Formula; Symmetry; System; Functional; Lattice parameter a [Å]; Lattice parameter c [Å]; Mean dopant-site bond length (CN = 4) [Å]; per-atom volume change ΔV/V0 [%]
stannite copper zinc germanium sulfide; I-42m, No. 121; tin at the zinc position (SnZn), 1 in every 4 substituted; DFT-r2SCAN; 5.365; 10.58; 2.708; 2.770